Calculated properties

formula & functional & work of separation [J/m2] & closest atomic contact across the interface [Å] & interface dipole Δ [eV] \\
\hline
InSb(111)A/MgB₉N(0001) interface & r2SCAN+rVV10 & 1.23 & 2.26 & -0.471 \\
SnTe(110)/DyCl₃(001) interface & r2SCAN+rVV10 & 0.169 & 3.37 & 0.0746 \\